DFT results

HISS gives regular gallium-oxygen bond near the interface of amorphous Al2O3 on amorphous In3GaZn2O8 (0.4 Å into the amorphous Al2O3 from interface 1, total charge 0, reaction: Ga-O + NH3 → Ga-NH2 + H-O) (remark: one path at one site in one model; not checked against measurements) an initial-state energy relative to the isolated neutral site and gas-phase NH3 of 0.22 eV.